DFT results

Task: estimate the DFT-HSE06 result for an As-for-Zr substitution (As_Zr) in ordered Hf0.5Zr0.5O2 [P-1] (atomically ordered alloy) (remark: this method missed its lab check).
Answer: maximum stable charge state, q_max 1 e and lowest stable charge state -1 e

Task: estimate the DD-RSH-CAM result for a Na interstitial (Na_i) in wurtzite CdS [P63mc] (remark: a lower state may be missing; this method missed its lab check).
Answer: maximum stable charge state, q_max 1 e and lowest stable charge state 0.00 e

Task: estimate the DFT-HSE06 result for a Cl-for-As substitution (Cl_As) in AlAs.
Answer: maximum stable charge state, q_max 2 e and lowest stable charge state 0.00 e

Q: What does DFT-HSE06 give for a single Ti atom adsorbed on suspended single-layer black phosphorus?
A: The highest thermodynamically stable charge state is 1 e and the most negative stable charge state is 0.00 e.

Q: What does DD-RSH-CAM give for a C-for-In substitution (C_In) in cubic In2O3 (at the 24d position, 6 × O at ⟨d⟩ = 2.19 Å) (remark: this method missed its lab check)?
A: The maximum stable charge state, q_max is 1 e and the lowest stable charge state is 0.00 e.

Task: estimate the DFT-HSE06 result for Cd on Al's site in InAl7N8 [Cm] (an ordered alloy, on the 2a site with 4 N neighbours at a mean 1.91 Å) (remark: a further charge may be stable; not checked against measurements).
Answer: maximum stable charge state, q_max 0.00 e and lowest stable charge state -1 e

Q: What does DD-RSH-CAM give for Ga on Bi's site in rhombohedral Bi2Te3 [R-3m] (remark: a further charge may be stable; a charge may not be stable; this method missed its lab check)?
A: The maximum stable charge state, q_max is 0.00 e and the lowest stable charge state is -2 e.

Q: What does DFT-HSE06 give for a H interstitial (H_i) in alpha-As2Se3 (remark: a lower state may be missing)?
A: The maximum stable charge state, q_max is 1 e and the lowest stable charge state is -1 e.

Q: What does DD-RSH-CAM give for an Ir-for-Ge substitution (Ir_Ge) in zincblende Ge0.5Si0.5?
A: The maximum stable charge state, q_max is 1 e and the lowest stable charge state is -1 e.

Q: What does DFT-HSE06 give for a F interstitial (F_i) in GaAs (remark: a lower state may be missing; this method missed its lab check)?
A: The maximum stable charge state, q_max is 1 e and the lowest stable charge state is -1 e.

Task: estimate the DD-RSH-CAM result for Gd on Zr's site in ZrSiO4 [I41/amd] (remark: a lower state may be missing; the carriers may be the host's own; a charge may not be stable; a further charge may be stable; this method missed its lab check).
Answer: maximum stable charge state, q_max 1 e

Task: estimate the r2SCAN with HSE06 band edges result for interstitial B in ZrO2 [Pca21] (remark: a lower state may be missing; a further charge may be stable).
Answer: maximum stable charge state, q_max 3 e and lowest stable charge state -1 e